## F-passivated 2×1 Si(100) surface with each dimer atom capped by a single F, one impact of a neutral 25 eV Ar atom, incident along the normal, on a line that passes 1.31 Å from Si 2.5 Å below the top and 0.63 Å from Si 3.9 Å below the top, slab at 0 K
r2SCAN molecular dynamics results
remark: one trajectory, not a mean
residual kinetic energy of the retained atoms when the run ends at 549 fs: 5.39 eV
final ΔE_pot (t = 549 fs): 10.72 eV
final energy loss to the surrounding solid through damping after 549 fs: 9.07 eV

## bare W(100), one impact of a neutral 8 eV He atom, incident along the normal, on a line that passes 1.08 Å from W at the top and 1.44 Å from W 1.5 Å below the top, slab at 0 K
r2SCAN molecular dynamics results
remark: one trajectory, not a mean
residual kinetic energy of the retained atoms when the run ends at 115 fs: 0.16 eV
final ΔE_pot (t = 115 fs): 0.43 eV
final energy loss to the surrounding solid through damping after 115 fs: 0.03 eV

## clean Pt(111), one impact of a neutral 14.3 eV Xe atom, angle to normal: 45°, impact parameters: 1.61 Å and 0.84 Å (two top-layer Pt atoms), slab temperature: 0 K
r2SCAN molecular dynamics results
remark: one trajectory, not a mean
residual kinetic energy of the retained atoms when the run ends at 341 fs: 2.21 eV
final ΔE_pot (t = 341 fs): 1.74 eV
final energy loss to the surrounding solid through damping after 341 fs: 0.74 eV